Calculated properties

Task: estimate the r2SCAN result for Ti4ZnN2 (titanium zinc nitride) (P63/mmc).
Answer: ΔHf -1.22 eV atom⁻¹

Task: estimate the r2SCAN+rVV10 result for Cs3Hg2MnCl9 (cesium mercury manganese chloride) (P-3m1).
Answer: ΔHf -1.67 eV atom⁻¹

Task: estimate the r2SCAN+rVV10 result for 1T-HfTe2 (P-3m1).
Answer: ΔHf -0.98 eV atom⁻¹

Q: What does vdW-DF-cx give for rock salt PbTe (Fm-3m)?
A: The ΔHf is -0.37 eV atom⁻¹.
In experiments on it, the formation enthalpy is -70.7 kJ/mol (298 K).